DFT results

Within DFT-r2SCAN, SrAu4GaAl8 (P4mm) is found to have a unscreened plasma energy of free electrons of 5.09 eV, a least unscreened plasma energy over polarisations of 3.05 eV, a lowest plasmon of 14.45 eV, a plasmonic quality −ε1/ε2 at 633 nm of 0.50, a sunlight absorbed by an opaque piece of 36 % and a daylight through a 10 nm film of 47 %. Within DFT-r2SCAN, intermetallic TiTa$_{2}$Ru (No. 139) is found to have a plasma frequency of 5.03 eV, a rms Fermi velocity of 5.04 ×10⁵ m/s, a resistivity times mean free path of 10.5 ×10⁻¹⁶ Ω m², a lowest plasma frequency of 3.12 eV, a highest plasma frequency of 5.75 eV and a resistivity times mean free path along best axis of 8.12 ×10⁻¹⁶ Ω m². Ca2AgBi (P4/mmm) was studied in r2SCAN+rVV10, where its field gradient Vzz (Ca) equals -0.39 ×10²¹ V/m², its field gradient's asymmetry (Ca) equals 0.29, its quadrupole coupling size (Ca) equals 0.388 MHz, its highest NQR line (Ca) equals 0.082 MHz, its field gradient Vzz (Ag) equals -5.18 ×10²¹ V/m² and its field gradient's asymmetry (Ag) equals 0.00. Within DFT-r2SCAN, intermetallic Sc$_{4}$PdCuGa$_{2}$ (No. 166) is found to have a reflectance (450 nm) of 38 %, a reflectance (550 nm) of 42 %, a reflectance (633 nm) of 43 % and a reflectance (650 nm) of 42 %. Within r2SCAN+rVV10, Tl$_{2}$SnS$_{3}$ (thallium tin sulfide) (No. 2) is found to have a mean Bader basin volume (Tl) of 30.9 Å³, a mean Bader basin volume (Sn) of 17.7 Å³ and a mean Bader basin volume (S) of 30.5 Å³. Within DFT-r2SCAN, PbHoCuSe$_{3}$ (lead holmium copper selenide) (No. 62) is found to have a bulk over shear modulus of 2.02, a longitudinal sound speed of 3.36 km/s, a transverse sound speed of 1.84 km/s, a mean sound speed of 2.05 km/s, a Debye temperature of 211 K and a minimum lattice thermal conductivity of 0.47 W/(m K). Na$_{2}$ZnPt$_{2}$O$_{6}$ (sodium zinc platinum oxide) (No. 12) was studied in DFT-r2SCAN, where its volume equals 12.0 Å³ per atom. Within r2SCAN+U, ZnFeSi$_{4}$O$_{10}$ (No. 130) is found to have an electrons per atom (filled shells, Zn 3d) of 10, a band centre from the valence band top (filled shells, Zn 3d) of -5.11 eV, an electrons per atom (filled shells, Fe 3d) of 6.1, a band centre from the valence band top (filled shells, Fe 3d) of -3.24 eV, an electrons per atom (filled shells, Si 3p) of 0.9 and a band centre from the valence band top (filled shells, Si 3p) of -6.06 eV. Within DFT-r2SCAN, CaPt3 (R-3m) is found to have a mean Bader basin volume (Ca) of 12.8 Å³ and a mean Bader basin volume (Pt) of 20.2 Å³. AgCrZrSe$_{4}$ (silver chromium zirconium selenide) (No. 74) was studied in DFT-HSE06, where its calculated least direct gap equals 0.97 eV. Within DFT-r2SCAN, PdAuSe$_{4}$ (palladium gold selenide) (No. 10) is found to have an interband ε2 (3 eV) of 11 and an interband ε2 (5 eV) of 4.4. Within DFT-r2SCAN, Na3Au2Sn4 (C2/m) is found to have a mean Bader charge (Na) of 0.83 e, a mean Bader charge (Au) of -0.97 e and a mean Bader charge (Sn) of -0.14 e.